Calculated properties

| Formula | Space group | System | Theory | Remark | Energy difference ΔE with respect to the Pm arrangement having 30% dissimilar-atom pairs [meV/atom] |
|---|---|---|---|---|---|
| HfTi3Si4 | Pm | Pm order with 40% unlike pairs | r²SCAN+rVV10 | doubtful: it includes the strain energy of another functional's geometry | 3.869 |